Computed values

[r2SCAN+rVV10] Ni2Au2Se5 (Pm): magnetic moment per atom = 0.00 μB/atom
[r2SCAN+rVV10] RhV (Pm-3m): magnetic moment per atom = 0.98 μB/atom